We ran PET-OMat-S (machine-learned potential) on Ge substituting for P (site 3 of 3) in B5P3AsSb (space group R3m) (1 in 12) and found that its substitution energy is 1.4 eV.

When In substituting for Sn in PtPd9Sn2 (space group P4/mmm) (1 in 4) is calculated with r²SCAN, the substitution energy is -0.1 eV.

We ran HSE06 on the Cr_Ga defect in rhombohedral lanthanum gallate (space group R-3c) (site fraction 1/8) and found that its substitution energy is -1.2 eV.

We ran MS1 on the In_Mg defect in LaMg₄Y (space group F-43m) (site fraction 1/32) and found that its substitution energy is -1.0 eV.

When the Cu_Cd defect in BaCd₂K₂Te₄ (space group P-1) (site fraction 1/6) is calculated with HSE06 (remark: doubtful: it includes the strain energy of another functional's geometry), the substitution energy is 1.6 eV.

When the Hf_Y defect in MoO₁₂Y₆ (space group R-3) (site fraction 1/12) is calculated with WC (remark: doubtful: it includes the strain energy of another functional's geometry), the substitution energy is 0.0 eV.

When the Zr_Nb defect (site 3 of 6) in Nb₃S₅ (space group P1) (site fraction 1/12) is calculated with r²SCAN, the substitution energy is -0.8 eV.

We ran r²SCAN on the H_O defect in hexagonal delafossite CuO₂Y (site fraction 1/16) and found that its substitution energy is 5.8 eV.

When the Al_Ni defect in IrNiO₆Sr₃ (space group R-3c) (site fraction 1/4) is calculated with r²SCAN, the substitution energy is -4.6 eV.

We ran optB88-vdW on the S_Te defect (site 1 of 2) in tin ditelluride (space group P6₃mc) (site fraction 1/16) (remark: doubtful: it relaxed to a cell whose proportions differ from the given one's by over 8%) and found that its substitution energy is -0.2 eV.

We ran r2SCAN+rVV10 on the N_S defect in Ba₃Cr₂S₆ (space group R-3c) (site fraction 1/24) (remark: not the ground state) and found that its substitution energy is 2.8 eV.

We ran SevenNet-l3i5 (machine-learned potential) on Nb substituting for Zr in HfZrAl4 (space group F-43m) (1 in 4) and found that its substitution energy is 0.7 eV.